Relaxed structures from a DFT study of (1,5-cyclooctadiene)(ethylcyclopentadienyl)iridium adsorbed on α-cristobalite SiO2(101) with 4.9 single silanols per nm²

They can include metastable forms and reference structures, such as a clean host or a free molecule. Learned potentials proposed many of the starting structures, and made any amorphous part.

A slab (C15H37IrO64Si32), relaxed in r2SCAN+rVV10 with the first 40 atoms held:
149
Lattice="12.8567 0 0 -2.0524 12.6918 0 0 0 32" pbc="T T F"
H 7.08 2.814 5
H 3.353 5.987 5
H -0.375 9.16 5
H 8.755 12.333 5
H 1.73 0.184 5.474
H 10.859 3.357 5.474
H 7.132 6.53 5.474
H 3.405 9.703 5.474
O 5.86 1.102 6.332
O 2.133 4.275 6.332
O 11.262 7.448 6.332
O 7.535 10.621 6.332
Si 6.589 2.542 6.355
Si 2.862 5.715 6.355
Si -0.866 8.888 6.355
Si 8.264 12.061 6.355
Si 2.254 0.294 6.843
O 9.267 0.518 6.773
Si 11.383 3.467 6.843
O 5.539 3.691 6.773
Si 7.656 6.64 6.843
O 1.812 6.864 6.773
Si 3.929 9.813 6.843
O 10.941 10.037 6.773
O 0 2.816 6.898
O 9.129 5.989 6.898
O 5.402 9.162 6.898
O 1.675 12.335 6.898
Si 5.232 0.017 7.345
O 2.383 1.84 7.29
Si 1.505 3.19 7.345
O 11.512 5.013 7.29
Si 10.634 6.363 7.345
O 7.785 8.186 7.29
Si 6.907 9.536 7.345
O 4.058 11.358 7.29
O 7.806 2.577 7.414
O 4.078 5.75 7.414
O 0.351 8.923 7.414
O 9.48 12.096 7.414
Si 9.102 1.72 7.845
O 10.409 2.67 7.866
Si 5.38 4.892 7.851
O 6.68 5.85 7.862
Si 1.65 8.063 7.854
O 2.952 9.02 7.864
Si 10.781 11.24 7.853
O -0.774 12.194 7.864
O 5.242 0.659 8.824
O 1.531 3.801 8.839
O 10.663 7.003 8.825
O 6.931 10.174 8.827
O 8.862 1.142 9.329
O 5.206 4.317 9.348
O 1.459 7.486 9.353
O 10.597 10.68 9.359
O 9.235 5.319 10.241
O 5.461 8.506 10.223
O 1.722 11.691 10.231
Si 4.569 0.414 10.266
O 0.065 2.184 10.313
Si 0.888 3.579 10.3
Si 10.001 6.746 10.268
Si 6.25 9.918 10.262
O 3.56 1.62 10.621
O -0.118 4.807 10.61
O 8.971 7.945 10.602
O 5.229 11.118 10.604
Si 9.369 1.328 10.851
Si 5.684 4.536 10.882
Si 1.934 7.701 10.888
Si 11.047 10.886 10.9
O 10.835 0.68 11.012
O 7.157 3.927 11.133
O 3.405 7.091 11.136
O 5.801 6.104 11.25
O 2.043 9.27 11.248
O -0.336 10.289 11.175
O 9.519 2.886 11.252
O -1.716 12.444 11.321
O 5.733 0.411 11.388
Si 12.341 1.129 11.393
O 2.046 3.592 11.425
Si 8.708 4.277 11.374
O 11.158 6.776 11.399
Si 4.953 7.47 11.369
O 7.403 9.92 11.4
Si 1.222 10.652 11.376
Si 8.732 9.068 11.746
Si 5.002 12.248 11.743
O 8.328 0.548 11.807
Si 3.383 2.743 11.786
O 4.631 3.77 11.826
Si -0.373 5.918 11.758
O 9.99 10.083 11.83
O 0.885 6.932 11.852
O 12.472 1.86 12.836
O 8.951 4.953 12.839
O 5.176 8.155 12.831
O 1.465 11.331 12.836
O 3.24 2.058 13.242
H 9.862 4.916 13.165
O -0.722 5.185 13.172
H 6.075 8.103 13.182
O 8.421 8.342 13.173
H 2.377 11.342 13.16
O 4.667 11.555 13.177
H 3.163 1.1 13.301
H -0.334 4.315 13.322
H 8.772 7.454 13.305
H 5.104 10.724 13.391
H 8.778 12.376 13.445
H -0.977 12.19 13.533
H 12.287 1.353 13.649
H 11.152 9.632 13.94
H 9.975 1.854 13.994
H 8.592 0.831 14.302
C 8.459 12.544 14.474
C 9.606 1.058 14.649
H -0.145 9.274 14.637
C -0.974 12.185 14.611
H 8.622 10.425 14.793
C -1.16 9.608 14.887
H 1.438 1.647 15.129
C 8.331 11.357 15.274
H 10.995 7.622 15.375
C -1.067 11.003 15.417
C 1.254 0.634 15.451
C 11.046 8.611 15.836
Ir 10.039 12.445 15.893
H 6.366 11.824 16.021
C 9.588 1.563 16.096
H 9.495 2.651 16.105
H 10.033 8.927 16.093
H 6.876 10.184 16.339
C 7.227 11.219 16.317
H 8.707 1.186 16.624
C 1.182 0.161 16.8
H -1.243 8.508 16.762
C -1.004 11.419 16.772
C 10.844 1.159 16.857
H 11.429 1.992 17.241
H -1.061 10.777 17.637
C 8.854 12.635 17.62
H 1.286 0.766 17.689
C 7.73 11.625 17.706
H 8.126 10.741 18.213
H 6.913 12.002 18.336
H 9.483 12.661 18.509
